First-principles data

When thiospinel copper thiochromite is calculated with DFT (PBE), the density of states within about 0.4 eV of the Fermi level is 0.407 states/eV per atom, the spin polarisation near the Fermi level is 81.28 % and the largest spin moment on one atom is 2.712 μB.
When a 2D form of manganese(II) chloride is calculated with DFT (PBE) (remark: not the ground state), the electron affinity is 4.59 eV.